{"formula": "a Ge dangling bond (backed by two Si and one Ge) with added H near the interface of SiO2 on relaxed Si0.25Ge0.75(001)", "case": "1.4 Å into the Si0.25Ge0.75 from interface 1", "xc": "DFT-r2SCAN", "remark": "one site in one model; this method missed its lab check", "Ge-H bond length (charge state 0) [Å]": 1.526, "harmonic Ge-H stretch wavenumber (charge state 0) [cm-1]": 2142, "anharmonic Ge-H stretch wavenumber (charge state 0) [cm-1]": 2081, "harmonic Ge-D stretch wavenumber (charge state 0) [cm-1]": 1525, "anharmonic Ge-D stretch wavenumber (charge state 0) [cm-1]": 1494}
{"formula": "Mo5Si3", "sg": "I4/mcm", "case": "Mo-on-Si antisite (MoSi), Si site with multiplicity 4 and Wyckoff letter a", "xc": "LAK + defect scattering theory", "remark": "not checked against measurements", "residual resistivity in the dilute limit (averaged over directions) [μΩ cm per at.%]": 50.8}
{"formula": "TiSi2", "sg": "Fddd", "case": "Ir on Ti's site, with a the shortest axis and c the longest", "xc": "RPBE + defect scattering theory", "remark": "not checked against measurements", "residual resistivity in the dilute limit (averaged over directions) [μΩ cm per at.%]": 29.0}
{"formula": "otherwise H-covered Si(001)-2×1", "case": "reaction Si2H5* + H* → SiH2* + SiH4(g) (elimination from an adsorbed fragment; the group's SiH3 leaves with the other site's H, and its Si atom bonds to that site) at the two atoms of one dimer (Si-Si2H5 and Si-H), 2.36 nm² cell", "xc": "HSE06-D3(BJ)//r2SCAN+rVV10", "remark": "not checked against measurements", "activation barrier [eV]": 2.58, "reverse barrier (from the adsorbed products) [eV]": 1.44}